Simulation summary

LC-ωPBE-D3(BJ)/SMD//B3LYP-D4 run on cleavage of the Si-N bond in Si(NH2)F2-NHSiH3 (Si3N4 cluster model) by aqueous F⁻ in the presence of NH4⁺, explicit solvation by 3 extra waters, 1 molar etchant in preassociated form, associative channel (remark: this method missed its lab check; the vibrations don't confirm a saddle) finished: ΔG‡(TS1) vs. separated reactants (Si–F formation, 25 °C) = 29.7 kJ/mol
PBEsol on r2SCAN geometries run on (100) silicon substrate, originally bare with buckled dimers in a p(2×2) pattern, that has taken up 13.5 × 10¹⁴ Br atoms cm⁻², recoil ejection of SiBr3 from the surface, outward momentum normal to the surface imparted to the entire SiBr3 moiety, attached via 1 Si–Si bond with its Si lying 2.04 Å beneath the topmost atom, 1.18 nm² simulation cell, 0 K (remark: the same calculation in r2SCAN missed its lab check on differences between elements' cohesive energies) finished: energy cost of removing a neutral SiBr3 group with both fragment and surface held rigid = 2.54 eV
RPBE ΔSCF on r2SCAN+rVV10 geometries run on adsorbate-free Cu (110) facet, surface Cu atom (bonded to 7 Cu, and to C of the adsorbate; 0.1 Å above the adsorbate-free surface's top heavy atom; one of 2 alike) beside the adsorbed product of the step ZnEt2 → ZnEt* + Et*, coverage 0.93 × 10¹⁴ cm⁻² (remark: its lab check passed, but had no case like this; the product may have lower forms) finished: binding energy of the Cu 2p3/2 photoemission line (zero at the Fermi level, calibrated using one measured line) = 932.51 eV, Cu 2p3/2 CLS relative to the substrate component = -0.30 eV
r2SCAN+rVV10 run on one Mg atom on free-standing monolayer 1H-MoSe2 with a vacancy of one Mo and three of its Se neighbours (cut from the upper face), where it lands from below (remark: this method missed its lab check) finished: atom height above the monolayer mid-plane = -1.10 Å